DFT results

Q: What does RPBE-D3//r²SCAN+rVV10 give for AlCl3 adsorbed on α-cristobalite SiO2(101) with 4.9 OCH3 per nm² (coverage 0.61 per nm², intact) (remark: not checked against measurements; counts from the monomer, though the vapour can be largely dimers; at best metastable, as a reacted form is lower in r2SCAN+rVV10)?
A: The E_slab+ads − E_slab − E_ads,free is -1.30 eV.